Crystal, Space group, Case, Theory, Result
MgTi₃C, "Pm3̄m, #221", "Ag-for-Mg substitution (Ag_Mg), 1/7 substitution", r2SCAN+SOC, density of states within about 0.4 eV of the Fermi level 0.582 states/eV per atom
Heusler FeCo2Ge, Fm-3m, -, optB88-vdW, density of states within about 0.4 eV of the Fermi level 1.206 states/eV per atom; largest spin moment on one atom 2.755 μB
Ta5As2P3, P-6m2, -, r2SCAN+SOC, density of states within about 0.4 eV of the Fermi level 0.153 states/eV per atom
Ag₂IrF₆, "P3̄1m, #162", -, DFT-LDA, density of states within about 0.4 eV of the Fermi level 0.673 states/eV per atom; spin polarisation near the Fermi level -33.95 %; largest spin moment on one atom 0.657 μB
SrMg4AgZn2, R-3m, "Cd substituting for Ag, 14.3% Cd", r2SCAN+SOC, density of states within about 0.4 eV of the Fermi level 0.410 states/eV per atom
CuAsSe, "Pnma, #62", "neutral missing Se atom (V_Se), 24-atom supercell", DFT (r2SCAN), density of states within about 0.4 eV of the Fermi level 0.144 states/eV per atom
Ca3Au2Zn2Sb4, P-3m1, -, r2SCAN+SOC, density of states within about 0.4 eV of the Fermi level 0.122 states/eV per atom
TiNbMoCu, "F4̄3m, #216", -, AM05, density of states within about 0.4 eV of the Fermi level 0.897 states/eV per atom